Computed values

crystal  space group  case  method  remark  result
electron-impact ion-pair formation from gas-phase Re(OH)3 yielding Re(OH)2⁺ and OH⁻  -  -  PBE0-D3(BJ)//ωB97X-D3(BJ)  not checked against measurements; includes a large, rough spin-orbit shift; a ground state's spin is unsure  thermodynamic threshold energy at 0 K 10.02 eV
NH2/t-MoSi2(112), Si-terminated surface  -  1.24 nm² surface supercell  rev-vdW-DF2  -  φ (coverage 0.8 nm⁻²) 4.27 eV; average Bader charge per adsorbate at a coverage of 0.8 nm⁻² -0.74 e
cubic CaF2  -  interstitial Ni  r2SCAN with HSE06 band edges  a lower state may be missing; an unsure finite-size correction  zero-phonon line for electron capture in charge state +2 4.88 eV; relaxation energy E_rel (electron capture, initial charge +2) 2.04 eV; avg. phonon energy (e⁻ capture at q = +2) 47 meV; lower-bound Huang-Rhys factor for capture of an electron by the defect with charge +2 43.4; classical activation energy for non-radiative electron capture by a centre of charge +2 0.98 eV; photoluminescence linewidth at 300 K for recombination of a conduction-band electron with the defect in charge state +2 0.86 eV
a-InGaZnO4 at a low density of 5.24 g/cm³  -  In atom (neighbours O at 2.12, 2.18, 2.19, 2.28 and 2.50 Å; H at 1.83 Å; nearest metal Ga at 2.92 Å; 1.83 Å from the defect) at interstitial H (charge -1; as H on metal; nearest metals In at 1.8 Å, Zn at 2.0 Å, Zn at 2.4 Å, Zn at 2.5 Å and In at 3.2 Å)  HSE06 ΔSCF on r2SCAN geometries  not checked against measurements; a learned potential made the glass; usually not the lowest form at this charge; without the cell's charged background, about 0.2 eV higher per unit of positive charge  In 3d core-level shift (CLS) from the mean In binding energy in the pristine film -0.32 eV
reaction CuCl* → Cu* + Cl* on Al-terminated θ-CuAl2(001) precovered with 6.8 CH3 per nm²  -  1.46 nm² surface supercell  optB88-vdW//rev-vdW-DF2  the same calculation in rev-vdW-DF2 missed its lab check on clean surfaces' barriers; the saddle has no imaginary mode on a rigid slab; the surface itself rearranges; the layer rearranges into a higher form than its reference, and a lower one may exist  E_a,app (from the gas-phase reactant) -2.37 eV
amorphous In-Ga-Zn oxide (In:Ga:Zn = 2:3:1)  -  O atom (bonded to 3 Ga; 3.76 Å from the defect) at an O vacancy holding two H (charge 0; as two H on metals; the missing O was bonded to 1 In and 2 Ga; nearest metals Ga at 1.8 Å, In at 2.1 Å, Ga at 2.5 Å, Zn at 3.3 Å and Ga at 3.4 Å)  LAK on r2SCAN geometries  such values missed their lab check; a learned potential made the glass  NQCC C_Q for ¹⁷O 4.50 MHz
GaN  -  defect pair of a Sn substitutional on Ga and a Ga vacancy defect, charge -1, spin 1/2, about C1 symmetry, nucleus: Ga with 4 N at 1.95 Å, 3.48 Å from the atom with the most spin  hybrid DFT (HSE06)  the isotropic part lacks core polarization  Fermi contact term for ⁶⁹Ga -7.30 MHz; ⁶⁹Ga anisotropic hyperfine parameter b (A∥ = a + 2b) 0.47 MHz
Si(100)-(2×1), with one H on each dimer atom  -  band of the twist of CH2 bonded to C and Si (mixed with the rock of CH3 bonded to C; the higher in wavenumber of 2 such; one mode per cell) at the reacting site after the step Si-H* + Si(nPr)(OMe)3 → Si-Si(nPr)(OMe)2* + MeOH, 1.2 nm² cell  r2SCAN+rVV10  the product may have lower forms  ω_harm 1225 cm^-1; harmonic frequency ω of the deuterated analog (D for H) 1001 cm^-1
Pt  Fm-3m  adsorbed atomic S on the (111) surface, unreconstructed, with the A step (close-packed, with a square microfacet), on the vicinal (557) surface with terraces 13.6 Å wide, one S per 8.3 Å of step  DFT (PBEsol)  not checked against measurements  energetic preference for the best step site over the best terrace site (positive for accumulation at steps) 0.15 eV; change in step formation energy per unit length when S moves from a terrace site to a step site -18 meV/Å; log10 of the step-to-terrace site occupancy ratio (most stable site of each, dilute Boltzmann estimate at 25 °C) 2.6; log10 of the step-to-terrace site occupancy ratio (most stable site of each, dilute Boltzmann estimate at 200 °C) 1.6; log10 of the step-to-terrace site occupancy ratio (most stable site of each, dilute Boltzmann estimate at 400 °C) 1.1
perovskite-type LaScO3  -  (001)-oriented film under +1% biaxial strain, space group P21/m, pseudocubic setting with a ≤ b  DFT (PBEsol)  not checked against measurements  unit-cell edge length a 4.067 Å; unit-cell edge length b 4.067 Å; lattice parameter c 3.999 Å; formula unit volume V_fu 66.14 Å^3; mean interoctahedral B–X–B bond angle 147.8 °; largest deviation of α, β or γ from 90° 1.3 °
gas-phase dissociative ionization e⁻ + ZnCl2(NHMe2) → ZnCl(NHMe2) + Cl⁺ + 2 e⁻  -  -  r2SCAN-D4//ωB97X-D3(BJ)  not checked against measurements  thermodynamic threshold energy at 0 K 17.66 eV
monoclinic ZrO2  -  As substitutional on O, charge state 0, total spin 1/2, O site with CN = 3 (avg. O–Zr 2.09 Å), point group ≈ C1  hybrid DFT (HSE06)  this charge is never the stable one  total arsenic spin population 0.56 electrons; total oxygen spin population 0.31 electrons; total zirconium spin population 0.12 electrons
gas-phase dissociative attachment (e + V(CF3)Cl3 → CF3⁻ + VCl3)  -  -  B2GP-PLYP-D3(BJ)//ωB97X-D3(BJ)  not checked against measurements  thermodynamic threshold energy at 0 K 0.10 eV
full-Heusler Ni2ZrSn  -  geometry optimized at the r²SCAN level  DFT (r2SCAN)  -  ρ₀λ figure of merit in the constant-mean-free-path approximation 13.7 ×10⁻¹⁶ Ω m²
NH2 adsorbed on bare AlN(10-10)  -  coverage 1.08 per nm², intact  r2SCAN+rVV10  -  surface distortion energy 1.82 eV; molecular deformation energy on adsorption 0.02 eV; interaction term of the adsorption energy, with adsorbate and surface in their deformed geometries -4.57 eV; non-local dispersion part of the adsorption energy -0.12 eV; ΔE_ZPE on adsorption 0.21 eV; highest harmonic wavenumber of the adsorbate 3538 cm^-1
C substituting for Si at the coincidence interface of tetragonal MoSi2(110) with Si-terminated 3C-SiC(111)  -  solute coverage 1 atom per 0.71 nm², 4:9 coincidence cell, 0.1° rotation, SiC strained -2% and -2.3%  RPBE  the same calculation in r2SCAN missed its lab check; an idealized interface, with no sites tried inside the SiC; a lower, rearranged form isn't counted  solute-induced change in the work of separation per solute atom in the Rice-Wang model, solute on the MoSi2 side after fracture (negative = embrittling) 0.10 eV
reaction NbCp(CO)4(g) + 2 SiH4(g) → NbSi2(s) + 5/3 CH3CCH(g) + 4 CO(g) + 19/6 H2(g)  -  -  RPBE//rev-vdW-DF2  this method missed its lab check, putting depositions too far uphill  ΔE_el for the reaction 3.64 eV; ΔG_rxn (200 °C, each gas at 1 bar) -0.54 eV; ΔG_rxn (300 °C, each gas at 1 bar) -1.35 eV; ΔG_rxn (400 °C, each gas at 1 bar) -2.15 eV
alpha-Al2O3  R-3c  Ge on Al's site next to a vacancy of O, charge +1, atom: Ge with 5 O at 1.91 to 2.43 Å, part of the defect  PBEsol ΔSCF on r2SCAN geometries  such values missed their lab check  ΔE_B(Ge 2p) relative to Ge_Al (q = +1) -0.90 eV
amorphous oxide with a metal composition of In:Ga:Zn = 4:2:3  -  In atom (with a share of the trapped electrons; neighbours O at 2.18, 2.21 and 2.21 Å; nearest metal Zn at 2.65 Å; 3.98 Å from the defect) at an O vacancy holding one H (charge -1; as H on metal; the missing O was bonded to 2 In and 2 Zn; nearest metals Zn at 1.8 Å, Zn at 1.9 Å, In at 2.1 Å, In at 2.5 Å and Zn at 3.6 Å)  DFT (r2SCAN)  such values missed their lab check, which had only other elements; a learned potential made the glass; it may ionize in a larger cell; metals trap two of the electrons, and in HSE06 such forms are almost never as stable as charge +1; the sign means little, as η is near 1  indium-115 quadrupolar coupling C_Q 303 MHz; η_Q 0.86
gaseous Ir(PH3)  -  name: (phosphine)iridium  binary-encounter-Bethe (BEB) theory on Hartree-Fock orbitals with an ωB97M-V threshold  not checked against measurements; Hartree-Fock's electronic state may differ from DFT's  total ionization cross section at an incident electron energy of 50 eV 11.9 Å²; total ionization cross section at an incident electron energy of 70 eV 12.1 Å²; total ionization cross section at an incident electron energy of 100 eV 11.4 Å²; total ionization cross section at an incident electron energy of 200 eV 8.82 Å²; total ionization cross section at an incident electron energy of 500 eV 5.09 Å²; total ionization cross section at an incident electron energy of 1000 eV 3.06 Å²
α-cristobalite SiO2(101) with 4.9 single silanols per nm²  -  etch step (*O)3Si(CF3) + HF(g) → (*O)3SiF + CHF3(g) (HF replacing CF3), 1.63 nm² cell  r2SCAN+rVV10  -  position of the slab's highest occupied electronic level after the step and loss of any gaseous product (vacuum level set to zero) -8.22 eV; lowest unoccupied energy level of the slab relative to vacuum after the reaction step and removal of any gaseous product -1.53 eV; change in supercell dipole along the outward surface normal, from the pre-reaction surface to the post-reaction surface free of gaseous products 0.17 e Å
bare Rh(111)  -  surface Rh atom (bonded to 9 Rh, and to C and W of the adsorbate; 0.2 Å above the adsorbate-free surface's top heavy atom; one of 2 alike) beside reacted W(CO)6 (split into C4O4W (on Rh) and 2 × CO (on Rh)), coverage 1.01 per nm²  r2SCAN+rVV10  other products may be lower  minimum bond distance r_min(Rh–Rh) 2.62 Å; longest Rh-Rh bond distance 2.82 Å; Rh–C bond length to the adsorbate 2.05 Å; Rh–W bond length to the adsorbate 3.15 Å
gaseous V(OtBu)4  -  -  PBE0-D3(BJ)  -  interatomic distance between the central vanadium atom and the oxygen atom of the ligand 1.772 Å; q(V) of the central atom, IAO 1.48 e; QTAIM charge on the central V 2.16 e
clean Ru(0001)  -  surface Ru atom (bonded to 9 Ru, and to C and Al of the adsorbate; 0.1 Å above the adsorbate-free surface's top heavy atom; one of 2 alike) beside the adsorbed product of the step AlMe3 → AlMe2* + Me*, surface concentration Γ = 0.99 nm⁻²  PBEsol ΔSCF on r2SCAN+rVV10 geometries  its lab check passed, but had no case like this; the product may have lower forms  E_B(Ru 3d5/2) (E_F = 0, calibrated to one experimental line) 279.74 eV; Ru 3d5/2 CLS relative to the substrate component -0.25 eV